compound & symmetry & functional & resistivity–mean free path product along the worst axis [×10⁻¹⁶ Ω m²] \\
\hline
LaMg2Pt4Al & R-3m & r2SCAN meta-GGA & 23.1 \\